First-principles data

Compound  Case  Theory  Remark  log10 of the number of reactions per bond per second at 400 °C when equilibrated with the gas at 1 bar  log10 of the number of reactions per bond per second at 900 °C when equilibrated with the gas at 1 bar
Zn2SiO4 (amorphous)  reaction Zn-O + CH3OH → Zn-OCH3 + H-O of one molecule with one Zn-O bond, one representative site: d(Zn–O) = 2.11 Å, attacked Zn neighbors 4 O, leaving O neighbors 1 Si + 3 Zn, ∠Zn–O–X = 83°, 85°, 125° from this bond  transition-state theory on r²SCAN+rVV10  not checked against measurements; a learned potential made the glass; other bonds change too; the search is unsure in glasses with a metal; a higher saddle may lie on the way; no tunnelling or back reaction  -13.1  -6.2